First-principles data

Task: estimate the GW (G₀W₀@PBEsol) result for Mg1 Mo1 N2 (space group P6<sub>3</sub>/mmc, #194).
Answer: calculated largest energy gap near the Fermi level 1.343 eV and calculated energy gap between occupied and unoccupied states 1.343 eV

Q: What does OFR2 give for O incorporated on the Cl sublattice (O<sub>Cl</sub>) (2-fold site) in Cl4 Mg1 Tl2 (space group C2/m, #12) (dopant: O, 12.5%) (remark: doubtful)?
A: The calculated largest energy gap near the Fermi level is 2.091 eV.

Task: estimate the DFT-HSE06 result for a neutral As vacancy (site 2 of 3) in In8P5As3 (space group P3m1) (48-atom cell) (remark: doubtful).
Answer: calculated largest energy gap near the Fermi level 0.293 eV and total magnetization of the cell 0.989 Bohr magnetons

Q: What does DFT-HSE06 give for Ga substituting for Sn in TlSnCl3 (space group R-3) (1 in 6)?
A: The calculated largest energy gap near the Fermi level is 1.549 eV, the calculated energy gap between occupied and unoccupied states is 1.274 eV, the total magnetization of the cell is 1 Bohr magnetons and the largest local spin magnetic moment μ<sub>spin</sub> is 0.390 Bohr magnetons.

Q: What does AM05 give for a neutral Pb vacancy (site 1 of 6) in Pb6SnSe4Te3 (space group Cm) (42-atom cell)?
A: The calculated largest energy gap near the Fermi level is 0.360 eV and the calculated energy gap between occupied and unoccupied states is 0.000 eV.

Q: What does DFT-PBEsol give for a neutral Se-on-Te antisite (Se<sub>Te</sub>) (site 5 of 5) in ordered GeS<sub>0.125</sub>Se<sub>0.25</sub>Te<sub>0.625</sub> (space group Pm, #6) (supercell of 32 atoms)?
A: The calculated largest energy gap near the Fermi level is 0.265 eV and the calculated energy gap between occupied and unoccupied states is 0.265 eV.

Task: estimate the DFT (LDA) result for red lead (space group Pbam, #55).
Answer: calculated largest energy gap near the Fermi level 1.148 eV and calculated energy gap between occupied and unoccupied states 1.148 eV
Measurements on Pb3O4 (red lead, P42/mbc) find a band gap of 2.14 eV.

Q: What does DD-r²SCANH give for Br incorporated on the S sublattice (Br<sub>S</sub>) (site 6 of 7) in Ag4 Cd1 Ge2 S7 (space group Cc, #9) (1/14 substitution)?
A: The calculated largest energy gap near the Fermi level is 1.187 eV, the calculated energy gap between occupied and unoccupied states is 1.187 eV, the total magnetization of the cell is 1 Bohr magnetons and the largest local spin magnetic moment μ<sub>spin</sub> is 0.250 Bohr magnetons.

Task: estimate the DFT-HSE06 result for As incorporated on the O sublattice (As<sub>O</sub>) in layered lithium niobite (1/16 substitution).
Answer: calculated largest energy gap near the Fermi level 1.563 eV and calculated energy gap between occupied and unoccupied states 0.000 eV

Task: estimate the DFT-HSE06 result for Ga incorporated on the In sublattice (Ga<sub>In</sub>) in In1 N3 Sc2 (space group P2/m, #10) (1/4 substitution).
Answer: calculated largest energy gap near the Fermi level 1.910 eV and calculated energy gap between occupied and unoccupied states 1.910 eV

Q: What does DFT-HSE06 give for Fe incorporated on the Cu sublattice (Fe<sub>Cu</sub>) in stannite Cu<sub>2</sub>CdSnTe<sub>4</sub> (dopant: Fe, 25%) (remark: doubtful: the moment doesn't fit the electron count, so bands are partly filled on this k-mesh)?
A: The calculated largest energy gap near the Fermi level is 0.267 eV, the calculated energy gap between occupied and unoccupied states is 0.000 eV, the total magnetization of the cell is 3.249 Bohr magnetons and the largest local spin magnetic moment μ<sub>spin</sub> is 3.393 Bohr magnetons.

Task: estimate the evGW0@r²SCAN result for Ga incorporated on the Sn sublattice (Ga<sub>Sn</sub>) (site 2 of 2) in Bi1 O6 Sn2 Ta1 (space group R3, #146) (1/8 substitution).
Answer: calculated largest energy gap near the Fermi level 1.936 eV and calculated energy gap between occupied and unoccupied states 1.936 eV

Task: estimate the DFT-HSE06 result for vanadium incorporated on the Ti sublattice in pyrochlore gadolinium titanate (1/8 substitution) (remark: doubtful).
Answer: calculated largest energy gap near the Fermi level 2.952 eV
When undoped Gd2Ti2O7 (cubic pyrochlore, Fd-3m) is measured, the band gap is 3.5 eV.

Q: What does mBJ give for Cd7 S1 Te6 (space group R3m, #160)?
A: The calculated largest energy gap near the Fermi level is 1.467 eV and the calculated energy gap between occupied and unoccupied states is 1.467 eV.

Task: estimate the DD-r²SCANH result for Au incorporated on the Si sublattice (Au<sub>Si</sub>) in ilmenite-type zinc metasilicate (1/8 substitution) (remark: doubtful).
Answer: calculated largest energy gap near the Fermi level 3.527 eV

Q: What does DD-RSH-CAM give for Mo substituting for V in NaCaVO4 (space group Cmcm) (1 in 4) (remark: doubtful)?
A: The calculated largest energy gap near the Fermi level is 4.347 eV.